First-principles data

harmonic transition-state theory on RPBE//rev-vdW-DF2 run on reaction Al(C2H5)(Cp)* → Al(C2H5)* + (Cp)* on Al/Cu-terminated θ-CuAl2(101) finished: log10 of the forward rate constant in s⁻¹ at 200 °C = 11.3, log10 of the forward rate constant in s⁻¹ at 300 °C = 11.6, log10 of the forward rate constant in s⁻¹ at 400 °C = 11.8, lg(k_rev/s⁻¹) at 300 °C, site-normalised, unit coverages = 9.7